DFT results

At the PBEsol level, TaW2C3 in P-6m2 shows a near-Fermi-level density of states (DOS, window half-width ≈ 0.4 eV) of 0.362 states/eV per atom.
At the LDA level, a Ge atom occupying an Al lattice site (Ge_Al) in fluorite-type Al2Cu (6.25% Ge) shows a near-Fermi-level density of states (DOS, window half-width ≈ 0.4 eV) of 0.271 states/eV per atom.
According to SCAN, a Nb atom occupying a Zr lattice site (Nb_Zr) in ZrBr3 in P63/mcm (1 in 6) (remark: doubtful: the average over energy may be far from the value at the Fermi level itself, and can even change the other way) has a near-Fermi-level density of states (DOS, window half-width ≈ 0.4 eV) of 0.339 states/eV per atom.
At the r2SCAN level, SrEuGe4 in I-4m2 shows a near-Fermi-level density of states (DOS, window half-width ≈ 0.4 eV) of 1.044 states/eV per atom, a spin polarisation near the Fermi level of 72.61 % and a largest atomic spin magnetic moment of 6.478 μB.
According to PBE+D3, the neutral Sn vacancy (V_Sn) (site 2 of 2) in SnGe2 in P3m1 (24-atom cell) has a near-Fermi-level density of states (DOS, window half-width ≈ 0.4 eV) of 0.237 states/eV per atom.
At the r2SCAN level, a Ge atom occupying a Si lattice site (Ge_Si) (site 1 of 4) in TiTaSi4 in C2 (1 in 20) shows a near-Fermi-level density of states (DOS, window half-width ≈ 0.4 eV) of 0.393 states/eV per atom.
At the PBEsol level, the (11-20) surface plane of SiC in P63/mmc (5.7 Å film) (remark: doubtful) shows a near-Fermi-level density of states (DOS, window half-width ≈ 0.4 eV) of 0.077 states/eV per atom.
At the LAK level, a W atom occupying a Zr lattice site (W_Zr) in ordered Zr0.5Ti0.5N in P3m1 (1 in 9) shows a near-Fermi-level density of states (DOS, window half-width ≈ 0.4 eV) of 0.316 states/eV per atom.
According to PW91, Ti3Co3SiGe2 in P-6 has a near-Fermi-level density of states (DOS, window half-width ≈ 0.4 eV) of 0.785 states/eV per atom, a spin polarisation near the Fermi level of 1.11 % and a largest atomic spin magnetic moment of 0.057 μB.
According to WC, a Si atom occupying a Ga lattice site (Si_Ga) (site 2 of 2) in GaB2As3 in P3m1 (25% Si) has a near-Fermi-level density of states (DOS, window half-width ≈ 0.4 eV) of 0.196 states/eV per atom.
At the rSCAN level, a B atom occupying a N lattice site (B_N) (next to 3 Hf and 3 Zr) in ordered Hf0.4Zr0.4Ti0.2N in R-3m (20% B) shows a near-Fermi-level density of states (DOS, window half-width ≈ 0.4 eV) of 0.383 states/eV per atom.
At the r2SCAN level, TiMoTe4 in P-6m2 shows a near-Fermi-level density of states (DOS, window half-width ≈ 0.4 eV) of 0.328 states/eV per atom.
At the PBE level, neutral Si on the Sb site (Si_Sb) in La3Si3Sb in P-6m2 (28-atom cell) shows a near-Fermi-level density of states (DOS, window half-width ≈ 0.4 eV) of 0.469 states/eV per atom.
According to PBEsol, NbCr2Ga in Ama2 has a near-Fermi-level density of states (DOS, window half-width ≈ 0.4 eV) of 0.878 states/eV per atom.
At the LDA level, a Si atom occupying an Al lattice site (Si_Al) in ordered Ga0.5Al0.5 in R-3m (1 in 16) (remark: doubtful) shows a near-Fermi-level density of states (DOS, window half-width ≈ 0.4 eV) of 0.399 states/eV per atom.
According to PBE, delta-ZrH2 in Fm-3m has a near-Fermi-level density of states (DOS, window half-width ≈ 0.4 eV) of 0.389 states/eV per atom.